{"compound": "YPS", "space_group": "P21/c", "method": "DFT (r2SCAN)", "density [g/cm^3]": 4.01, "decomposition energy ΔEd (compound minus competing phases) [meV per atom]": 15, "cohesive energy of the solid [eV atom⁻¹]": 6.90, "experiment": "Y2Si2O7 (β, C2/m): density 4.02 g/cm³ (theoretical (X-ray) density)"}
{"compound": "ordered Ga0.75Al0.25Se", "space_group": "P63mc", "method": "r2SCAN+D4", "density [g/cm^3]": 4.63, "decomposition energy ΔEd (compound minus competing phases) [meV per atom]": 16}
{"compound": "TlFe(BO3)2", "space_group": "R-3", "method": "r2SCAN+U", "density [g/cm^3]": 6.14, "decomposition energy ΔEd (compound minus competing phases) [meV per atom]": -5}
{"compound": "Ca2Ge3Pd", "space_group": "P6/mmm", "method": "DFT (r2SCAN)", "density [g/cm^3]": 5.12, "decomposition energy ΔEd (compound minus competing phases) [meV per atom]": -39, "cohesive energy of the solid [eV atom⁻¹]": 4.06, "Fermi-level density of states [per eV per atom]": 0.21}
{"compound": "Cu8Ga7O16Ru", "space_group": "P1", "method": "DFT (r2SCAN)", "density [g/cm^3]": 6.01, "decomposition energy ΔEd (compound minus competing phases) [meV per atom]": 214, "cohesive energy of the solid [eV atom⁻¹]": 4.43}
{"compound": "CsHg2Br5", "space_group": "P21/m", "method": "r2SCAN+rVV10", "density [g/cm^3]": 5.75, "decomposition energy ΔEd (compound minus competing phases) [meV per atom]": -2, "cohesive energy of the solid [eV atom⁻¹]": 2.16}
{"compound": "CsCl-type MnV", "method": "DFT (r2SCAN)", "density [g/cm^3]": 6.68, "decomposition energy ΔEd (compound minus competing phases) [meV per atom]": -53, "cohesive energy of the solid [eV atom⁻¹]": 4.17, "Fermi-level density of states [per eV per atom]": 0.62}
{"compound": "iron trialuminide", "space_group": "P42/mnm", "method": "r2SCAN+rVV10", "density [g/cm^3]": 3.74, "decomposition energy ΔEd (compound minus competing phases) [meV per atom]": 26, "cohesive energy of the solid [eV atom⁻¹]": 4.23, "experiment": "FeAl3 (C2/m): density 3.896 g/cm³"}
{"compound": "RhAsSe", "space_group": "P213", "method": "DFT (r2SCAN)", "density [g/cm^3]": 8.02, "decomposition energy ΔEd (compound minus competing phases) [meV per atom]": 10, "cohesive energy of the solid [eV atom⁻¹]": 4.28, "experiment": "RhAsSe (pyrite-type derivative): density 8.16 g/cm³ (298 K, X-ray density)"}
{"compound": "La2MgNiO6", "space_group": "C2/m", "method": "r2SCAN+U", "density [g/cm^3]": 6.65, "decomposition energy ΔEd (compound minus competing phases) [meV per atom]": -8}
{"compound": "rock-salt HfC", "space_group": "Fm-3m", "method": "r2SCAN+rVV10", "density [g/cm^3]": 12.74, "cohesive energy of the solid [eV atom⁻¹]": 8.32, "Fermi-level density of states [per eV per atom]": 0.116, "experiment": "density 12.7 g/cm³ (cubic), cohesive energy 380 kcal/mol"}
{"compound": "GaAlO2", "space_group": "R-3m", "method": "r2SCAN+rVV10", "density [g/cm^3]": 5.22, "decomposition energy ΔEd (compound minus competing phases) [meV per atom]": 88, "cohesive energy of the solid [eV atom⁻¹]": 5.59, "Fermi-level density of states [per eV per atom]": 0.01}
{"compound": "Ga11Nb18V", "space_group": "C2", "method": "DFT-PBEsol", "density [g/cm^3]": 8.38, "decomposition energy ΔEd (compound minus competing phases) [meV per atom]": 52, "Fermi-level density of states [per eV per atom]": 0.48}
{"compound": "hexavanadium tridecaoxide", "space_group": "Cm", "method": "r2SCAN+U", "density [g/cm^3]": 3.92, "decomposition energy ΔEd (compound minus competing phases) [meV per atom]": -3, "Fermi-level density of states [per eV per atom]": 0.06, "experiment": "V6O13 (C2/m): density 3.92 g/cm³"}
{"compound": "alpha-stannous selenide", "space_group": "Pnma", "method": "r2SCAN+rVV10", "density [g/cm^3]": 6.01, "decomposition energy ΔEd (compound minus competing phases) [meV per atom]": -93, "cohesive energy of the solid [eV atom⁻¹]": 3.54, "experiment": "density 6.179 g/cm³, cohesive energy 619 kJ/mol (heats of formation)"}
{"compound": "Co5Sn7", "space_group": "I4mm", "method": "DFT (r2SCAN)", "density [g/cm^3]": 8.78, "decomposition energy ΔEd (compound minus competing phases) [meV per atom]": 84, "cohesive energy of the solid [eV atom⁻¹]": 3.75, "Fermi-level density of states [per eV per atom]": 0.41}
{"compound": "Th5Pb4", "space_group": "P63/mcm", "method": "DFT (r2SCAN)", "density [g/cm^3]": 11.88, "decomposition energy ΔEd (compound minus competing phases) [meV per atom]": -55, "cohesive energy of the solid [eV atom⁻¹]": 5.06, "Fermi-level density of states [per eV per atom]": 0.64}
{"compound": "Pd7Au4Cd", "space_group": "P-1", "method": "DFT (r2SCAN)", "density [g/cm^3]": 14.17, "decomposition energy ΔEd (compound minus competing phases) [meV per atom]": -2, "cohesive energy of the solid [eV atom⁻¹]": 3.80, "Fermi-level density of states [per eV per atom]": 0.52}
{"compound": "Cu2FeO4", "space_group": "Imma", "method": "r2SCAN+U", "density [g/cm^3]": 5.72, "decomposition energy ΔEd (compound minus competing phases) [meV per atom]": 110}
{"compound": "K3O8V3", "space_group": "P-3m1", "method": "r2SCAN+U+rVV10", "density [g/cm^3]": 3.32, "decomposition energy ΔEd (compound minus competing phases) [meV per atom]": -23}
{"compound": "BaSeF", "space_group": "C2/m", "method": "r2SCAN+rVV10", "density [g/cm^3]": 5.40, "decomposition energy ΔEd (compound minus competing phases) [meV per atom]": -15, "cohesive energy of the solid [eV atom⁻¹]": 4.89}
{"compound": "Ca4Se5Zn", "space_group": "R3m", "method": "r2SCAN+rVV10", "density [g/cm^3]": 3.21, "decomposition energy ΔEd (compound minus competing phases) [meV per atom]": 345, "cohesive energy of the solid [eV atom⁻¹]": 4.10}
{"compound": "BRu3Zr", "space_group": "Pm-3m", "method": "DFT (r2SCAN)", "density [g/cm^3]": 9.74, "decomposition energy ΔEd (compound minus competing phases) [meV per atom]": 8, "cohesive energy of the solid [eV atom⁻¹]": 6.65, "Fermi-level density of states [per eV per atom]": 0.42}
{"compound": "AgCoSc2Sn2", "space_group": "P21/m", "method": "r2SCAN+rVV10", "density [g/cm^3]": 6.97, "decomposition energy ΔEd (compound minus competing phases) [meV per atom]": 31, "cohesive energy of the solid [eV atom⁻¹]": 4.40, "Fermi-level density of states [per eV per atom]": 0.41}